Calculated properties

v2-sregTM predicts that Co3Ge2 in R-3m has a magnetic moment per atom of 0.27 μB per atom. PET-OMat-S+D3(BJ) (machine-learned potential) gives W2Mo2S5Te3 in P3m1, No. 156 a VRH shear modulus G of 41.39 GPa, a VRH Young's modulus of 101.4 GPa, a C11 of 191.1 GPa, a C12 of 49.15 GPa, a C13 of 19.88 GPa and a C33 of 69.13 GPa. r²SCAN gives Co6GaAl5 in Cmmm, No. 65 (+1% (001) biaxial strain) a distance from cobalt to the furthest atom in its first coordination sphere of 2.469 Å and a strain perpendicular to the (001) plane of -0.739 %. r²SCAN+rVV10 gives TaMo3Rh2Co2 in Fmm2, No. 42 an average DOS within approximately ±0.2 eV of the Fermi level of 0.703 states/eV per atom. rev-vdW-DF2 predicts that BaSnO2 in Pmmn, No. 59 has a median photon energy of the optical transitions of 5.206 eV. HSEsol+SOC predicts that MgHfPtZn in P42/mmc (+3.6% biaxial strain in the (001) plane, other dimensions held) has a computed E_gap of 0.00 eV. BEEF-vdW gives Cu3AuZn in C2/c, No. 15 (remark: doubtful: it includes the strain energy of another functional's geometry) a ΔEf of -0.04 eV/atom. GGA-PBEsol predicts that Cd4MnSe4Te in I-4, No. 82 has a C44 of 20.68 GPa, a largest on-site spin moment of 4.220 Bohr magnetons, a Poisson's ratio νH in the Hill approximation of 0.368, a longitudinal sound velocity vl (polycrystalline) of 3.534 km s⁻¹, a shear sound speed (polycrystalline) of 1.617 km s⁻¹ and an elastic Debye temperature θD of 178.1 K.